Simulation summary

Q: What does PBE give for Cr3Re2 (I4/mmm)?
A: The rigidity modulus is 131 GPa and the Young's modulus E is 343 GPa.

Q: What does r2SCAN+rVV10 give for CsAgC4Cl2 (P21/m)?
A: The K0 is 60 GPa.

Task: estimate the r²SCAN result for tetragonal MnFeAs (#129) (remark: the magnetic order is undecided).
Answer: maximum local moment m_max 3.85 μB, saturation magnetisation μ_0M_s 0.74 T, unsigned degree of spin polarisation at EF 54 % and energy by which FM order is favored over the best competing order -117.4 meV per magnetic atom
In the lab, MnFeAs (P4/nmm) shows an ordered moment of 3.6 μB (for Mn, neutron diffraction).

Q: What does HSE06 give for Na2Fe(CO3)2 (#148)?
A: The computed bandgap is 3.82 eV.

Q: What does PBE give for Cs2TlBr3 (#12)?
A: The magnetization M is 0.00 μB/atom.

Task: estimate the r2SCAN+rVV10 result for LaTaON2 (#24).
Answer: calculated density 9.18 g/cm^3, energy above the convex hull of competing phases 24 meV/atom and E_coh 7.30 eV/atom

Task: estimate the r2SCAN+rVV10 result for Na3VO4 (#160).
Answer: E_form -2.30 eV/atom
In the lab, Na3VO4 (cubic) shows a formation enthalpy of -1841.4 kJ/mol, or -2.3856 eV/atom (298 K).

Task: estimate the HSE06 result for B5PSe2S2 (#156).
Answer: computed smallest valence-to-conduction band separation at the same k-point 3.23 eV